Calculated properties

crystal & symmetry & system & functional & result \\
\hline
Cs3IrH6 & Fm-3m & (110) surface, 12.7 Å film & r²SCAN & IP 3.2 eV \\
A15 Ti3Au & - & lead substituting for titanium, 1 in 24 & rev-vdW-DF2 & near-Fermi-level density of states (DOS, window half-width ≈ 0.4 eV) 1.112 states/eV per atom \\